free-standing ZrO2 slab (parent phase: monoclinic P21/c, orientation: (111), cation layers: 6), 2 substitutional Al (Zr site, second cation layer) and 1 V_O per 49 Å² supercell, clean slab; LDA on r2SCAN+rVV10 geometries (remark: the same calculation in r2SCAN+rVV10 missed its lab check); segregation energy from the film's middle (negative if favorable): -0.291 eV per Al